Computed values

Q: What does B3LYP-D4/C-PCM give for the first intermediate in the aqueous cleavage of the Ti-N bond of Ti(OH)3-NHTi(OH)3 (a cluster model of the oxidised surface of a nitride of Ti) by HF2⁻ (3 further explicit waters, etchant at 1 mol/L, a path on which the metal first binds the new group; at this point: with the bond whole and a new group other than water on the metal)?
A: The interatomic distance r(Ti-N) for the bond to the departing group is 2.135 Å, the new-bond length d(Ti–F) is 1.883 Å and the new bond–leaving group bond angle is 86 degrees.

Task: estimate the PBE0-D3(BJ) result for gaseous Ti(NMe2)(OH)3.
Answer: Ti-N bond length (central atom to ligand) 1.874 Å, Ti-O bond length (central atom to ligand) 1.816 Å, central Ti atomic charge from intrinsic atomic orbitals 1.51 e and Q_Bader of the central Ti 2.29 e

Q: What does B3LYP-D4/C-PCM give for the intermediate in the aqueous cleavage of the Ti-N bond of Ti(OOH)(OH)2-NHTi(OH)3 (a cluster model of titanium nitride in peroxide) by F⁻ (3 further explicit waters, etchant at 1 mol/L, a path on which the metal first binds the new group; at this point: with the bond whole and a new group other than water on the metal)?
A: The interatomic distance r(Ti-N) for the bond to the departing group is 2.158 Å, the new-bond length d(Ti–F) is 1.885 Å and the new bond–leaving group bond angle is 143 degrees.

Task: estimate the ωB97X-D3(BJ) result for the vapor-phase conversion of TiF4 to Ti(N(CH3)2)F3 by ligand exchange with SiH3N(CH3)2 (byproduct SiH3F).
Answer: Ti-N bond length in the first product (bond formed by the reaction) 1.83 Å, MBO of the newly formed Ti–N bond in product 1 1.12, partial atomic charge (Hirshfeld) on Ti in product 1 0.70 e, interatomic distance R(Si-F) of the newly created bond in the second product 1.61 Å, Mayer bond index for the Si-F bond formed in the second product 1.06 and Hirshfeld partial charge q(Si) in the second product 0.43 e

Q: What does B3LYP-D4/C-PCM give for the third transition state in the aqueous cleavage of the Ti-N bond of Ti(OH)3-NHTi(OH)3 (a cluster model of the oxidised surface of a nitride of Ti) by H2O2 (keeping its O-O bond) (3 further explicit waters, etchant at 1 mol/L, a path on which the metal first binds the new group; at this point: Ti-O forms and H transfer)?
A: The interatomic distance r(Ti-N) for the bond to the departing group is 2.134 Å, the magnitude of the unstable-mode frequency is 783 cm⁻¹, the Ti···O distance for the bond being formed is 2.029 Å and the attack angle relative to the bond to the leaving group is 94 degrees.

Q: What does ωB97X-D3(BJ) give for gaseous Ti(NH3) (name: amminetitanium)?
A: The internuclear separation R(Ti–N) is 2.306 Å.

Task: estimate the B3LYP-D4/C-PCM result for the first transition state in the aqueous cleavage of the Ti-N bond of Ti(OOH)(OH)2-NHTi(OH)3 (a cluster model of titanium nitride in peroxide) by H2O2 (keeping its O-O bond) (3 further explicit waters, etchant at 1 mol/L, a path on which the metal first binds the new group; at this point: Ti-O forms).
Answer: interatomic distance r(Ti-N) for the bond to the departing group 2.078 Å, magnitude of the unstable-mode frequency 63 cm⁻¹, Ti···O distance for the bond being formed 3.161 Å and attack angle relative to the bond to the leaving group 68 degrees

Q: What does ωB97X-D3(BJ) give for the transition state of the gas-phase reaction Ti(N(CH3)2)4 + Si(NH2)4 → Ti(NHSi(NH2)3)(N(CH3)2)3 + HN(CH3)2 (singlet path; second reactant: a molecular model of an amino group; surface modeled: silicon nitride) (remark: another of the model's groups binds in the highest saddle, which may lie too low)?
A: The Ti-N distance (breaking bond) is 2.24 Å, the breaking-bond Ti-N MBO is 0.48, the H-N distance (breaking bond) is 1.23 Å, the breaking-bond H-N MBO is 0.48, the incipient Ti–N bond distance is 2.29 Å and the forming-bond Ti-N Mayer BO is 0.45.